When Li5PO [P4/mmm] is calculated with PBEsol (remark: doubtful: the cell is unstable against strain in DFT), the C11 is 125.9 GPa, the C12 is 17.74 GPa, the C13 is 26.28 GPa, the C33 is 101.0 GPa and the C44 is -13.68 GPa.
We ran vdW-DF-C09 on NbIr3Ga2 [P4/mmm] (at a pressure of 5 GPa) and found that its mean density of states in a window of roughly ±0.2 eV centred on EF is 0.291 states/eV per atom.
We ran r²SCAN on Rb3KZn2Pb2 [Pm] (under biaxial strain of -1.5% in the (001) plane) and found that its atomic volume is 39 Å3/atom.
We ran HSE06 on RbTlCu4Cl4I2 [Pm] and found that its effective mass of electrons is 0.66 mₑ.
When InSbSe3 [P3m1] is calculated with rVV10 (remark: doubtful), the effective mass of electrons is 0.27 mₑ.
We ran PET-OMat-S+D3(BJ) (machine-learned potential) on AgCdSbS4 [I-4] and found that its E_f is -0.3 eV/atom.
When In5AlP4As2 [P3m1] is calculated with SevenNet-l3i5 (machine-learned potential), the C44 is 26.59 GPa, the Hill-averaged Poisson ratio is 0.278, the Vickers hardness (empirical model) is 4.696 GPa, the isotropic aggregate VP is 4.701 km/s, the isotropic aggregate VS is 2.608 km/s and the Debye temperature (elastic) is 290.2 K.
We ran PET-OMAD-S+D3(BJ) (machine-learned potential) on Ga2STe2 [Imm2] (under biaxial strain of -0.75% in the (100) plane) and found that its ΔE vs. the undeformed cell is 0.872 meV per atom and its mean in-plane stress (negative in compression) is -0.724 GPa.